First-principles data

zinc monoxide (ZnO), Zn-site Tc, charge +2, spin 1/2, about Cs symmetry, nucleus: Zn with 4 O at 1.92 to 2.10 Å, 3.04 Å from the atom with the most spin, mean of 2 alike by DD-PBE0 on HSE06 geometries (remark: the ground state is unsure; the isotropic part lacks core polarization) → isotropic part of the zinc-67 hyperfine coupling 3.89 MHz, ⁶⁷Zn anisotropic hyperfine constant b (A∥ = a + 2b) 0.25 MHz